Calculated properties

We ran HSE06-D3(BJ)//r2SCAN+rVV10 on tricarbonyl(trimethylenemethane)ruthenium adsorbed on dried amorphous SiO2 surface exposing strained Si sites (free OH density 1.4 nm⁻²) (1.45 nm² periodic slab model) (remark: not checked against measurements; one patch of a glass that a learned potential made; the slab has a lower form) and found that its adsorption energy of the intact molecule, negative when bound is -0.77 eV.